{"compound": "tetragonal strontium lanthanum gallate", "space_group": "I4mm", "system": "uniaxial strain ∥ [110]: +2%", "method": "PBEsol", "remark": "doubtful", "hole mass (harmonic mean over directions) [m_e]": 2.303}
{"compound": "orthorhombic HfSi2O6", "space_group": "C222", "system": "at 4 gigapascals", "method": "PBE", "remark": "doubtful", "hole mass (harmonic mean over directions) [m_e]": 1.887}